Computed values

Mn2ZrGe2 (I4/mmm), (100) surface, 5.6 Å film by LDA → spin polarisation near the Fermi level -8.01 %, largest spin moment on one atom 3.979 μB
Hf2ZrCo3 (#123) by r²SCAN (remark: doubtful) → magnetic moment 0.49 μB per atom
ordered HfSe1.2Te0.8, Br substituting for Te (site 3 of 4) in a sheet, 1 of 8 replaced by LDA → work function 5.01 eV
WHf2S6 (#162) by OFR2 → volume 19.9 Å³ per atom